{"formula": "tungsten carbide (WC)", "sg": "P-6m2", "case": "boron trapped by the carbon vacancy, B coordination: 6 W + 2 C", "xc": "DFT-r2SCAN", "remark": "not checked against measurements", "Eb of interstitial B to the vacancy (no ZPE, Eb > 0 for attraction) [eV]": 2.58, "vacancy trapping energy of interstitial boron with zero-point correction (positive when trapping is favorable) [eV]": 2.58}
{"formula": "Ta2AlC", "sg": "P6_3/mmc", "case": "boron trapped by the aluminum vacancy, B coordination: 4 Al + 6 Ta", "xc": "PBEsol on rescaled r2SCAN geometries", "remark": "not checked against measurements; the lowest interstitial has a host atom off its site, which may take a high barrier to reach; in the undisturbed crystal it would dissolve less, bind to vacancies more strongly and perhaps move faster", "Eb of interstitial B to the vacancy (no ZPE, Eb > 0 for attraction) [eV]": 1.63, "B–vacancy binding energy (relative to interstitial B, positive for attraction, with r2SCAN ZPE correction) [eV]": 1.72}
{"formula": "Ti2AlN", "sg": "P6_3/mmc", "case": "boron trapped by the aluminum vacancy, B coordination: 6 Al + 6 Ti", "xc": "r2SCAN+rVV10 on rescaled r2SCAN geometries", "remark": "not checked against measurements", "Eb of interstitial B to the vacancy (no ZPE, Eb > 0 for attraction) [eV]": 1.89, "B–vacancy binding energy (relative to interstitial B, positive for attraction, with r2SCAN ZPE correction) [eV]": 1.94}